Simulation summary

We ran HSE06 on BaMg<sub>2</sub>Sb<sub>2</sub> in P-3m1, trigonal and found that its calculated E<sub>g</sub> (direct) is 2.14 eV.
We ran r²SCAN+rVV10 on MgGeP<sub>2</sub> in Pna2<sub>1</sub>, orthorhombic and found that its cell volume per atom is 22.0 Å³ per atom.